* gas-phase dissociation MoCpH⁺ → MoCp + H⁺: ωB97M-V//ωB97X-D3(BJ) (remark: not checked against measurements) dissociation energy at 0 K 10.24 eV
* gaseous tert-butylamine (tBuNH2), C atom (bonded to N and 3 C), isolated, in vacuum: r2SCAN+rVV10 bond length C-N 1.47 Å, bond length C-C 1.53 Å
* magnesium oxide (MgO) [Fm-3m], under uniaxial tension along [110], all other stress components relaxed: r2SCAN (remark: past the first instability in r2SCAN) transverse strain (perpendicular to the load and to [001], at 17.5% tensile strain) 1.1 %, transverse strain (perpendicular to the load and to [001], at 20% tensile strain) 1.5 %, transverse strain (perpendicular to the load and to [001], at 22.5% tensile strain) 1.9 %, transverse strain (perpendicular to the load and to [001], at 25% tensile strain) 2.4 %, transverse strain (perpendicular to the load and to [001], at 27.5% tensile strain) 2.9 %, transverse strain (perpendicular to the load and to [001], at 30% tensile strain) 3.5 %
* missing O atom at the (100) 180° domain wall of ferroelectric orthorhombic HfO2 (space group Pca2₁), with the tetragonal pattern reversed and the polar layers in register, charge +1, defect at (0.25, 0.75, 0.25) of the non-polar parent's cell, 3-fold O site, one defect per 51 Å² of wall, wall moving with oxygen crossing the cation plane: PBEsol on r2SCAN+rVV10 geometries (remark: not checked against measurements) barrier for the same area of wall without the defect 0.103 eV
* ZrCp(NMe2)3 adsorbed on Si(100)-(2×1), with one NH2 and one H on each dimer, and every NH2 on the same side of the row, intact molecule, surface coverage 0.85 nm^-2: ωB97M-V//r2SCAN+rVV10 (remark: not checked against measurements) adsorption energy (negative if bound) -0.87 eV
* Cl-terminated Si0.5Ge0.5(100)-(2×1) with one Cl per dimer atom, etch step (*Ge)(*Si)GeCl2 + Cl2(g) → (*Si)GeCl3 + *GeCl (Cl2 breaking the Ge-Ge back bond; once the site has reacted with 1 Cl2), at the Ge that starts bonded to Cl at 2.18, Cl at 2.27, Si at 2.44 and Ge at 2.52 Å, whose 2.52 Å bond breaks, 1.22 nm² cell: HSE06-D3(BJ)//r2SCAN+rVV10 (remark: includes the strain of a crowded layer; its k-points omit Γ, so the gap may be too wide; one random arrangement of the alloy) computed gap of the thin slab with its surface states (before the step) 1.85 eV, highest occupied level of the slab (before the step, relative to vacuum) -6.57 eV, lowest unoccupied level of the slab (before the step, relative to vacuum) -4.73 eV, computed gap of the thin slab with its surface states (at the transition state) 1.56 eV, computed gap of the thin slab with its surface states (with the products adsorbed) 1.98 eV
* In-Zn-O in the amorphous phase (In:Zn at. ratio 1:2), O atom (bonded to 1 In and 3 Zn; 2.71 Å from the defect) at interstitial H (charge -1; as H on metal; nearest metals Zn at 1.6 Å, In at 2.0 Å, Zn at 2.3 Å, Zn at 2.8 Å and In at 3.3 Å): r2SCAN (remark: not checked against measurements; a learned potential made the glass; usually not the lowest form at this charge; without the cell's charged background, about 0.2 eV higher per unit of positive charge; with the core hole its sign may differ) initial-state O 1s binding-energy shift (relative to its element's mean in the defect-free film) 0.21 eV, initial-state O 1s binding-energy shift (relative to the same atom without the defect) -0.20 eV
* EtCpH adsorbed on Ir(211), EtCpH: 1-ethylcyclopentadiene: detailed balance with unit sticking on optB88-vdW//rev-vdW-DF2 (remark: the same calculation in rev-vdW-DF2 missed its lab check on binding energies) log10 of the desorption rate constant in s⁻¹ (200 °C) -16.6, log10 of the desorption rate constant in s⁻¹ (300 °C) -10.4, log10 of the desorption rate constant in s⁻¹ (400 °C) -6.1
* In-Zn-O in the amorphous phase (In:Zn at. ratio 1:3), In atom (bonded to 5 O; 1.98 Å from the defect) at an O vacancy (charge 0; the missing O was bonded to 1 In and 3 Zn; nearest metals Zn at 1.4 Å, Zn at 1.8 Å, In at 2.0 Å, Zn at 2.5 Å and Zn at 3.1 Å): r2SCAN (remark: not checked against measurements; a learned potential made the glass; the structure isn't a minimum in HSE06; with the core hole its sign may differ) initial-state In 1s binding-energy shift (relative to its element's mean in the defect-free film) 0.52 eV, initial-state In 1s binding-energy shift (relative to the same atom without the defect) 0.42 eV
* amorphous multicomponent oxide with In, Ga and Zn cations in a mole ratio of 1:3:6, O atom (neighbours Ga at 1.84 Å (which has 4 O), Zn at 2.00 Å (4 O), Zn at 2.03 Å (4 O), Zn at 2.04 Å (5 O)), undefected host, quenched structure no. 1, broadening width 1 eV, energies corrected to reproduce the experimental peak in ZnO: LAK with a full core hole on r2SCAN geometries (remark: such values missed their lab check; a learned potential made the glass) onset of the O K-edge absorption (where the cross-section reaches 0.25 Mb) 532.54 eV, centroid of the O K-edge absorption (over 528 to 548 eV) 538.63 eV, peak energy of the O K-edge absorption (the only peak) 537.1 eV
* O vacancy with added H near the interface of nitrided SiO2 on the polar faces of 4H-SiC, 0.9 Å into the amorphous SiO2 from interface 1, the Si face, (0001), of 4H-SiC against nitrided SiO2: HSE06 (remark: one site in one model) net spin moment (charge state -1) 0.00 μB, length of the H atom's shortest bond, to Si (charge state -1) 1.465 Å, intrinsic atomic orbital (IAO) charge of the H atom (charge state -1) -0.19 e
* reactant complex (RC) of the protolysis NbF5(g) + N2H4(g) → Nb(NH2NH)F4(g) + HF(g), singlet spin state: ωB97X-D3(BJ) H-F distance (bond that the reaction forms) 2.38 Å, H-F Mayer bond order (bond that the reaction forms) 0.00